[r2SCAN with spin–orbit coupling] VRuBaO6 (P312, trigonal): Ru orbital magnetic moment (spin quantization axis along [0.06 0 1]) = -0.013 Bohr magnetons, V orbital magnetic moment (spin quantization axis along [0.06 0 1]) = -0.003 Bohr magnetons, O orbital magnetic moment (spin quantization axis along [0.06 0 1]) = 0.004 Bohr magnetons, Ru orbital magnetic moment (spin quantization axis along [1 0 −0.05]) = -0.016 Bohr magnetons, V orbital magnetic moment (spin quantization axis along [1 0 −0.05]) = 0.002 Bohr magnetons, O orbital magnetic moment (spin quantization axis along [1 0 −0.05]) = 0.003 Bohr magnetons
[r²SCAN] Ca6MgRh2 (Immm): Rh–Rh nearest-neighbor distance = 2.76 Å, NN Ca–Rh separation = 2.78 Å, NN Mg–Rh separation = 2.78 Å, NN Ca–Mg separation = 3.36 Å
[r2SCAN with spin–orbit coupling] iron(IV) fluoride (FeF4) (P2_1/c, monoclinic): Fe orbital magnetic moment (spin quantization axis along [0.05 0 1]) = 0.002 Bohr magnetons, m_orb(Fe) for M ∥ b = 0.003 Bohr magnetons
[r2SCAN with spin–orbit coupling] CuPd8Fe2 (C2/m, monoclinic): m_orb(Fe) for M ∥ b = 0.058 Bohr magnetons, m_orb(Cu) for M ∥ b = 0.002 Bohr magnetons, Fe orbital magnetic moment (spin quantization axis along [0.82 0 1]) = 0.061 Bohr magnetons, Cu orbital magnetic moment (spin quantization axis along [0.82 0 1]) = 0.003 Bohr magnetons
[r2SCAN with spin–orbit coupling] Ni14MnW (P4/mmm, tetragonal): tungsten orbital moment m_orb for S ∥ c = 0.040 Bohr magnetons, manganese orbital moment m_orb for S ∥ c = 0.014 Bohr magnetons, orbital contribution to the W magnetic moment with spins oriented along the a axis = 0.023 Bohr magnetons, orbital contribution to the Mn magnetic moment with spins oriented along the a axis = 0.018 Bohr magnetons
[r²SCAN] Mn2NbZr (P4/mmm, tetragonal): elastic constant C33 = 138 GPa
[r²SCAN] Au2La13 (P-1, triclinic), 197Au Mössbauer parameters: quadrupole splitting (QS) at the Au site = 0.86 mm/s, electric field gradient Vzz at Au = 7.83 ×10²¹ V/m², Au quadrupolar asymmetry parameter ηQ = 0.43
[r2SCAN+rVV10] MnRbS2 (C2/c, monoclinic): volume = 26.4 Å³ per atom
[r²SCAN] Ag4IrSc5 (P4/mmm, tetragonal), 193Ir Mössbauer parameters: quadrupole splitting (QS) at the Ir site = -0.71 mm/s, electric field gradient Vzz at Ir = -4.63 ×10²¹ V/m², Ir quadrupolar asymmetry parameter ηQ = 0.00
[r²SCAN] IrRhSc2 (P4/mmm, tetragonal), 193Ir Mössbauer parameters: quadrupole splitting (QS) at the Ir site = 0.05 mm/s
[r²SCAN] Ti3Cu3O (Fd-3m): Re εr at 633 nm wavelength = -1.9
[r2SCAN with HSE06 band edges] rocksalt strontium monoxide, substitutional gadolinium impurity at the strontium site, in the growth that favours it most (remark: further charges may be stable): defect formation energy at the valence band maximum (q = +1) = -4.00 eV, defect formation energy at the valence band maximum (q = 0) = 0.77 eV